Calculated properties

Within r2SCAN meta-GGA, Na2CuV2O4F6·2H2O (space group P2_1/c) is found to have an electron band mass of 47.00 m_0.

Within r2SCAN+U, MnAlGeO5 (space group Pnnm) is found to have an electron band mass of 3.40 m_0.

CsNdHgTe3 (space group Cmcm) was studied in r2SCAN+rVV10, where its electron band mass equals 0.31 m_0.

RbInBr2 (space group Pmmn) was studied in r2SCAN+rVV10, where its electron band mass equals 0.63 m_0.

AlPSe4 (space group C2/c) was studied in r2SCAN+rVV10, where its electron band mass equals 0.82 m_0.

Within r2SCAN+rVV10, BaDy2Se4 (space group Pnma) is found to have an electron band mass of 0.47 m_0.

Tb4OsCl4 (space group C2/c) was studied in r2SCAN+rVV10, where its electron band mass equals 2.50 m_0.

Within r2SCAN+U, RaFeAtO6 (space group P312) is found to have an electron band mass of 0.74 m_0.

Within r2SCAN+rVV10, C15H12Cl2O2 (space group P-1) is found to have an electron band mass of 11.00 m_0.

Within r2SCAN+rVV10, K2PmHoTe4 (space group P2/m) is found to have an electron band mass of 0.51 m_0.

Na2SrPuO4 (space group P2/m) was studied in r2SCAN meta-GGA, where its electron band mass equals 4.00 m_0.

C15H13FN2O3 (space group P-1) was studied in r2SCAN+rVV10, where its electron band mass equals 20.00 m_0.

Within r2SCAN+rVV10, C14H15FO3S (space group P-1) is found to have an electron band mass of 22.00 m_0.

C4H5O2N3 (space group P2_1) was studied in r2SCAN+rVV10, where its electron band mass equals 2.50 m_0.

Within r2SCAN meta-GGA, Zr(O2)(SO4) (space group Pnma) is found to have an electron band mass of 1.60 m_0.

Na2NpPuN4 (space group P2/m) was studied in r2SCAN meta-GGA, where its electron band mass equals 0.83 m_0.

Within r2SCAN+rVV10, C6H4Br2 (space group P2_1/c) is found to have an electron band mass of 2.60 m_0.

Within r2SCAN+rVV10, Cs2NpPu2S6 (space group C2/m) is found to have an electron band mass of 3.10 m_0.

Na4CdU3N8 (space group R-3m) was studied in r2SCAN meta-GGA, where its electron band mass equals 4.20 m_0.

Within r2SCAN meta-GGA, CuRhS2 (space group R3m) is found to have an electron band mass of 0.48 m_0.

Within r2SCAN+U+rVV10, Fr2LiCrCl6 (space group P-3m1) is found to have an electron band mass of 7.40 m_0.

Within r2SCAN+U, Co8O2(TeO6)(AsO4)2 (space group P2_1/c) is found to have an electron band mass of 0.57 m_0.

Pm2GeCl2 (space group R-3m) was studied in r2SCAN+rVV10, where its electron band mass equals 0.31 m_0.

Within r2SCAN+rVV10, AgS2Cl (space group C2/m) is found to have an electron band mass of 0.37 m_0.

Ba4CoTa10O30 (space group Imm2) was studied in r2SCAN+U, where its electron band mass equals 0.62 m_0.

Al2B12H12 (space group Fm-3) was studied in r2SCAN meta-GGA, where its electron band mass equals 0.91 m_0.

Y3AgO6 (space group P-1) was studied in r2SCAN meta-GGA, where its electron band mass equals 1.90 m_0.

Within r2SCAN meta-GGA, K4NpPu3O12 (space group C2/m) is found to have an electron band mass of 2.90 m_0.

Within r2SCAN+rVV10, Rb4H2IBr (space group P2/m) is found to have an electron band mass of 0.49 m_0.

V3O2F5 (space group Immm) was studied in r2SCAN+U, where its electron band mass equals 1.70 m_0.

C10H16O2 (space group Cc) was studied in r2SCAN+rVV10, where its electron band mass equals 11.00 m_0.

Cs2SnGeI6 (space group Fm-3m) was studied in r2SCAN+rVV10, where its electron band mass equals 0.18 m_0.